DFT results

## Al₄ZnNi [I4₁/amd]
r2SCAN results
remark: metallic, and in good metals electrons carry most of the heat
Wiedemann–Franz estimate of κe at T = 300 K: 110 W/m-K
bulk/shear modulus ratio: 1.79
longitudinal speed of sound: 6.66 km/s
transverse sound velocity: 3.77 km/s
average acoustic velocity: 4.19 km/s
Debye characteristic temperature: 495 K
minimum lattice contribution to the thermal conductivity: 1.2 W/m-K